Calculated properties

We ran transition-state theory on rev-vdW-DF2//r2SCAN+rVV10 (no better than guessing on published processes) on the initial uptake of HfCl4 after the inhibitor trimethoxy(propyl)silane (100 Pa; a layer with a one-molecule gap in each cell wherever it stays) on amorphous Si₃N₄ with 4.3 NH₂ and 4.3 NH per 100 Å² versus amorphous SiO₂ with 4.1 OH per 100 Å² (p_precursor = 10 Pa) (remark: this method missed its lab check on sticking probabilities; first steps on ideal surfaces, not a film's selectivity; one patch of a glass that a learned potential made; the slab has a lower form; this approach missed its lab check on selectivity; uptake on Si3N4 may be too high) and found that its log10(R_Si₃N₄/R_SiO₂) for uptake at 150 °C is 0.1, its log10(R_Si₃N₄/R_SiO₂) for uptake at 250 °C is 0.4 and its log10(R_Si₃N₄/R_SiO₂) for uptake at 350 °C is 1.0.